{"compound": "monoclinic hafnium oxide", "space_group": "P21/c", "system": "Re_Hf, M_tot = 1 μ_B at q = +2, M_tot = 2 μ_B at q = +1", "method": "HISS", "remark": "the host also self-traps holes; such values missed their lab check", "emission FWHM at 0 K for hole capture in charge state +1 [eV]": 0.52}